Computed values

When LuPo (R-3m) is calculated with r2SCAN meta-GGA, the formation energy per atom is -0.84 eV/atom. We ran r2SCAN+rVV10+SOC on Sn4H8N2S2 (C2/c) and found that its hole effective mass (harmonic mean over directions) is 2.442 mₑ. When Fe5Al4Ge (P4/mmm) is calculated with DFT (PBEsol), the formation energy per atom is -0.33 eV/atom. When PtRh3Ca2 (R-3m) (under 7.5 GPa pressure) is calculated with r2SCAN meta-GGA, the density of electronic states g(E) within roughly 0.2 eV on either side of the Fermi level is 0.694 states/eV per atom.